Calculated properties

MgCd2Zn2Te5 (space group Imm2)
functional: DFT (PBEsol)
bulk modulus: 43 GPa

InAl2P2As (space group P3m1, #156)
functional: DFT (PBEsol)
bulk modulus: 74 GPa

Ta2NbGe6 (space group C222, #21)
functional: MACE-MPA-0 (machine-learned potential)
bulk modulus: 185 GPa

Si3GeSn2 (space group Imm2, #44)
functional: DFT (PBE)
bulk modulus: 59 GPa

CsKSiF6 (space group F-43m)
functional: DFT (PBEsol)
bulk modulus: 20 GPa

WMoIn2As2 (space group C2/m, #12)
functional: PET-OMat-S (machine-learned potential)
bulk modulus: 98 GPa

LiCuO2 (space group C2/m, #12)
functional: DFT (PBE)
bulk modulus: 79 GPa

CdZn3S2Se2 (space group P3m1)
functional: MACE-MPA-0+D3(BJ) (machine-learned potential)
bulk modulus: 63 GPa

In3GaAl2As2Sb4 (space group Cm, #8)
functional: MACE-MPA-0 (machine-learned potential)
bulk modulus: 48 GPa

PbHgTe2 (space group R3m)
functional: PET-OMat-S+D3(BJ) (machine-learned potential)
bulk modulus: 20 GPa

KCl (space group Pm-3m, #221)
functional: DFT-LDA
bulk modulus: 30 GPa
experimental value: bulk modulus = 22.2 GPa (CsCl structure, high-pressure phase, equation-of-state fit extrapolated to zero pressure, high-pressure X-ray diffraction)

Nb2AsP (space group Cm, #8)
functional: PET-OMat-S (machine-learned potential)
bulk modulus: 172 GPa

Ga3AlIn2N6 (space group P31m)
functional: DFT (r2SCAN)
bulk modulus: 176 GPa

Sn2SiGe3 (space group P3m1, #156)
functional: PET-OMat-S (machine-learned potential)
bulk modulus: 51 GPa

V2WGe6 (space group C222)
functional: PET-OMAD-S (machine-learned potential)
bulk modulus: 157 GPa

In2Ga3AsN4 (space group P1, #1)
functional: PET-MAD-S 1.6 (machine-learned potential)
bulk modulus: 133 GPa